DFT results

HISS gives a Ga dangling bond (backed by three N) with added F near the interface of SiO2 on the polar faces of GaN (0.6 Å into the GaN from interface 1, the Ga face, (0001), of GaN against SiO2) (remark: one site in one model; shallow levels aren't counted; a lower structure may be missing) a stable charge state for E$_{F}$ from E$_{V}$ to E$_{C}$ in GaN of 0.00 e.

HSE gives an N dangling bond (backed by three Ga) with S in place of the N near the interface of Al2O3 on GaN(0001) (1.3 Å into the GaN from interface 2, the N face, (000-1), of GaN against Al2O3) (remark: one site in one model; shallow levels aren't counted) a stable charge state for E$_{F}$ from E$_{V}$ to E$_{C}$ in GaN of 0.00 e.

HSE gives an N dangling bond (backed by three Ga) with added H near the interface of Al2SiO5 on GaN(0001) (1.3 Å into the GaN from interface 2, the N face, (000-1), of GaN against Al2SiO5) (remark: one site in one model; shallow levels aren't counted; a lower structure may be missing) a stable charge state for E$_{F}$ from E$_{V}$ to E$_{C}$ in GaN of 0.00 e.

r²SCAN predicts that interstitial H near the interface of Si3N4 on the polar faces of GaN (1.8 Å into the amorphous Si3N4 from interface 2, the N face, (000-1), of GaN against Si3N4, bonded to 1 N at charge +1, bonded to 1 Si at charge -1) (remark: one site in one model; shallow levels aren't counted) has a stable charge state for E$_{F}$ from E$_{V}$ to E$_{C}$ in GaN of 1 e.

r²SCAN predicts that an N vacancy near the interface of pseudomorphic Al0.25Ga0.75N on GaN(0001) (6.1 Å into the Al0.25Ga0.75N from interface 1, the Ga face, (0001), of GaN against Al0.25Ga0.75N, at a site bonded to 1 Al + 3 Ga) (remark: one site in one model; shallow levels aren't counted) has a stable charge state for E$_{F}$ from E$_{V}$ to E$_{C}$ in GaN of 1 e.